{"formula": "HfZrSe4", "sg": "C2/m", "case": "sheet, 1 layer", "xc": "PBE+D3(BJ)", "⟨d_NN⟩ [Å]": 2.677, "out-of-plane distance between the outermost atoms [Å]": 3.182, "unit-cell parameter a [Å]": 3.746, "lattice parameter b [Å]": 6.474}
{"formula": "α-cristobalite SiO2", "sg": "P41212, no. 92", "xc": "PBE0@PBE", "calculated largest energy gap near the Fermi level [eV]": 8.295, "calculated electronic gap between occupied and empty levels [eV]": 8.295, "observed": "SiO2 (amorphous, fused silica): band gap = 8.7 eV"}
{"formula": "ordered Ti0.5Zr0.5Ge0.5Si1.5", "sg": "C222, no. 21", "xc": "PET-OMat-S (machine-learned potential)", "ΔE_f [eV atom⁻¹]": -0.5}
{"formula": "HfO2", "sg": "P42/nmc, no. 137", "case": "(100)-oriented surface, t_film = 10.8 Å", "xc": "DFT (PBEsol)", "remark": "doubtful: it includes the strain energy of another functional's geometry", "surface formation energy [J m-2]": 1.1}
{"formula": "chalcopyrite CdGeP2", "sg": "I-42d, no. 122", "case": "(110)-oriented surface, t_film = 4.0 Å", "xc": "DFT (PBE)", "remark": "doubtful: it includes the strain energy of another functional's geometry", "surface formation energy [J m-2]": 0.5}
{"formula": "ordered Ga0.4Al0.6Sb", "sg": "C2, no. 5", "case": "(100)-oriented surface, t_film = 9.7 Å", "xc": "r²SCAN+rVV10", "remark": "doubtful: it includes the strain energy of another functional's geometry", "surface formation energy [J m-2]": 1.1}
{"formula": "ZrCuSiAs", "sg": "P4/nmm", "case": "(100) surface, 7.3 Å film", "xc": "DFT (PBEsol)", "density of electronic states g(E) within roughly 0.2 eV on either side of the Fermi level [states/eV per atom]": 0.528}
{"formula": "ordered In0.5Ga0.375Al0.125N", "sg": "P3m1, no. 156", "case": "neutral missing In atom (site 2 of 4), simulation box of 48 atoms", "xc": "DFT (PBEsol)", "remark": "doubtful: the moment doesn't fit the electron count, so bands are partly filled on this k-mesh", "total spin moment per cell [Bohr magnetons]": 2.573, "maximum local spin moment [Bohr magnetons]": 0.529}